We ran QSGW with the vertex on TlScSe<sub>2</sub> in R-3m and found that its band gap by QSGW with the vertex is 1.44 eV and its least direct gap by QSGW with the vertex is 2.19 eV.

We ran r2SCAN+rVV10 on CsAg<sub>2</sub>I<sub>3</sub> in Cmcm and found that its calculated band gap is 2.78 eV.

When Ta<sub>5</sub>S<sub>2</sub> in I4/mmm is calculated with optB88-vdW, the net magnetic moment is 0.00 μB/atom.

We ran r2SCAN on LaMgGe in Cmcm and found that its formation energy is -0.41 eV/atom.

We ran r2SCAN+U on Sn8W8O33 in P1 and found that its formation energy is -1.96 eV/atom.

When NdYBI8 in C2 is calculated with r2SCAN, the formation energy is -1.20 eV/atom.

We ran r2SCAN on KIn<sub>3</sub>Ta<sub>3</sub>WO<sub>12</sub> in Cm and found that its largest atomic moment is 0.07 μB, its magnetisation is 0.01 T, its size of the spin polarisation at Fermi level is 52 % and its lead of parallel spins over the best other order is 4.8 meV per magnetic atom.

When LaBiOS<sub>2</sub> in R-3m is calculated with r2SCAN+rVV10, the formation energy is -1.96 eV/atom.